Calculated properties

| compound | space group | case | functional | remark | result |
|---|---|---|---|---|---|
| SiGe (F-43m) with Ga on 3.7% of the Si sites (8.7×10²⁰ cm⁻³) | - | ordered alloy, periodic array of neutral dopants, at the undoped r2SCAN lattice, no spin-orbit coupling | LAK on r2SCAN geometries | not checked against measurements | energy of the L-point electron valley measured from the conduction-band edge, without doping 0.451 eV; L-valley energy shift with respect to the CB edge due to doping 0.000 eV |
| cubic germanium (Ge) | Fd-3m | in shear on (001) along [110], other stresses relaxed | r2SCAN | - | true shear stress τ at γ = 1.4% 0.93 GPa; true shear stress τ at γ = 3.5% 2.31 GPa; true shear stress τ at γ = 7% 4.48 GPa; true shear stress τ at γ = 10.5% 6.40 GPa; true shear stress τ at γ = 14% 8.09 GPa; true shear stress τ at γ = 17.5% 9.55 GPa |